| crystal | space group | method | result |
|---|---|---|---|
| ReMoV2 | Fm-3m | G0W0 from r2SCAN | excited-electron lifetime at 2 eV from one-shot GW 13.7 fs; inelastic mean free path (IMFP) of 2 eV electrons from G₀W₀ 5.5 nm; inelastic mean free path (IMFP) of 5 eV electrons from G₀W₀ 1.3 nm; quasihole lifetime at 2 eV from one-shot GW 8.6 fs; inelastic scattering length of holes at 2 eV in the G0W0 approximation 3.5 nm |
| Al3Zn8Ca3 | Immm | r2SCAN | V/N 18.5 Å³/atom |